Computed values

a 4-atom Zn cluster on monolayer MoSe2, lowest form found, unreacted with the surface
functional: HSE06+D3(BJ)//r²SCAN+rVV10
remark: the same calculation in r2SCAN+rVV10 missed its lab check
energy released per atom when isolated adatoms aggregate into the cluster (positive if exothermic): 0.07 eV
E_bind per atom, free-atom reference (positive = stable): 0.51 eV
fragmentation energy into adsorbed clusters of 2 and 2 atoms: 0.49 eV